Simulation summary

- Hf<sub>4</sub>AuGeN<sub>2</sub> (space group P-6m2), (11-20)-oriented surface, 8.0 Å thick film: r²SCAN+SOC (remark: doubtful: it includes the strain energy of another functional's geometry) surface formation energy 1.9 J/m^2
- TiGeN<sub>2</sub>O (space group Cc), (010)-oriented surface, 9.0 Å thick film: HSE06 calculated band-gap energy 3.1 eV
- Ca<sub>2</sub>ZnNBi (space group P4/mmm): HSE06 electronic density of states near the Fermi level (within about 0.4 eV) 0.083 states/eV per atom
- CoGa<sub>2</sub> (space group Cmcm), (001)-oriented surface, 6.9 Å thick film: r²SCAN+rVV10 surface formation energy 1.7 J/m^2
- PdNi7 (space group R-3m), (11-20) surface, 3.8 Å film: PET-OMat-S (machine-learned potential) surface formation energy 2.1 J/m^2
- Sr<sub>2</sub>Ir<sub>4</sub>InGe<sub>3</sub> (space group C222), silicon dopant on a germanium site (4-fold site), 1 out of 9: HSE06 electronic density of states near the Fermi level (within about 0.4 eV) 0.340 states/eV per atom
- Ni<sub>2</sub>TeSe<sub>3</sub> (space group R-3m), freestanding sheet, 1-layer: r²SCAN+D3(BJ) E<sub>form</sub> -0.2 eV atom⁻¹
- Sr<sub>2</sub>RuGa<sub>3</sub> (space group P6<sub>3</sub>/mmc): PET-OMAD-S (machine-learned potential) (remark: without LO-TO splitting) ω<sub>max</sub>(Γ) 205 cm-1
- Ba<sub>3</sub>Ni<sub>2</sub>O<sub>6</sub> (space group I4/mmm): PBEsol+SOC electronic density of states near the Fermi level (within about 0.4 eV) 0.678 states/eV per atom, maximum local spin moment 0.599 μ_B, maximum on-site orbital magnetic moment (absolute value) 0.044 μ_B
- CaTl3 (space group Pm-3m), (111) surface, 11.0 Å film: PBEsol surface formation energy 0.5 J/m^2
- Sr<sub>2</sub>CoCuP<sub>2</sub> (space group P-6m2): r2SCAN (remark: doubtful) total magnetic moment per atom 0.2 Bohr magnetons per atom
- Li<sub>2</sub>CuPS<sub>4</sub> (space group Aem2): r2SCAN (remark: doubtful) hole effective mass (harmonic mean over directions) 1.142 m0
- BaMgO<sub>2</sub> (space group Pnma), (010)-oriented surface, 8.7 Å thick film: WC calculated band-gap energy 2.5 eV
- PtAu (space group Cmmm), (100)-oriented surface, 5.6 Å thick film: r²SCAN+SOC surface formation energy 1.9 J/m^2
- Ti<sub>4</sub>IrRh (space group P4/mmm), neutral vacancy on the titanium sublattice (next to 1 Ir, 4 Rh and 9 Ti), 24-atom host supercell, chemical potentials taken from the elemental phases: r2SCAN energy of formation 3.5 eV
- HfMoCN (space group P31m): MACE-MPA-0 (machine-learned potential) E<sub>form</sub> -0.5 eV atom⁻¹
- MgCuAgZn6 (space group Cm): PET-OMat-S (machine-learned potential) E<sub>form</sub> 0.0 eV atom⁻¹
- silicon diarsenide (SiAs<sub>2</sub>), freestanding sheet: vdW-DF3-opt1 ionisation energy 5.5 eV
- BaSr<sub>2</sub>Pd (space group Cmcm), hafnium dopant on a strontium site, 1 out of 12: r²SCAN+SOC electronic density of states near the Fermi level (within about 0.4 eV) 0.864 states/eV per atom
- MgAg2Cu (space group I4/mmm): LDA (remark: doubtful: it includes the strain energy of another functional's geometry) E<sub>form</sub> -0.1 eV atom⁻¹
- Ni2AuSn4 (space group R-3m): WC electronic density of states near the Fermi level (within about 0.4 eV) 0.387 states/eV per atom
- Sr3RhIn3Sn2 (space group P-62m), (10-10) surface, 20.0 Å film: r²SCAN+SOC (remark: doubtful: it includes the strain energy of another functional's geometry) surface formation energy 0.7 J/m^2
- TeOSe (space group P2<sub>1</sub>/m): HSE06+D3(BJ) calculated maximum gap around the Fermi energy 1.931 eV, calculated occupied-unoccupied gap 1.931 eV
- YCu<sub>2</sub>Ga<sub>2</sub> (space group Fmmm): PET-OMAD-S (machine-learned potential) atomic volume 17 Å³ per atom
- Pb2ZrTiO6 (space group Cm), neutral Pb vacancy (5-fold site), 40-atom cell: DD-RSH-CAM+SOC (remark: doubtful) calculated maximum gap around the Fermi energy 2.340 eV
- CBiO<sub>3</sub> (space group R-3m), freestanding sheet, 1-layer: SevenNet-l3i5+D3(BJ) (machine-learned potential) energy of cleavage 0.5 J/m^2
- Co2Pt2Ni5 (space group C2/m), (100) surface, 10.2 Å film: r²SCAN+rVV10 electronic density of states near the Fermi level (within about 0.2 eV) 0.975 states/eV per atom, spin polarization around the Fermi energy -73.00 %, maximum local spin moment 2.201 μ_B
- Ti2TaSi2 (space group P4/mbm): OFR2 electronic density of states near the Fermi level (within about 0.2 eV) 0.439 states/eV per atom
- Au4CuGa2 (space group Pbam), (110) surface, 10.9 Å film: PBEsol surface formation energy 0.9 J/m^2
- IrInO<sub>4</sub> (space group I4<sub>1</sub>md), neutral vacancy on the iridium sublattice, periodic cell with 24 atoms: r2SCAN electronic density of states near the Fermi level (within about 0.4 eV) 0.528 states/eV per atom
- CaAg<sub>2</sub>Ga (space group R-3m), (11-20)-oriented surface, 11.3 Å thick film: r2SCAN vacuum work function 3.8 eV
- LaRhP (space group I4<sub>1</sub>md), yttrium dopant on a lanthanum site, 1 out of 10: r2SCAN electronic density of states near the Fermi level (within about 0.4 eV) 0.531 states/eV per atom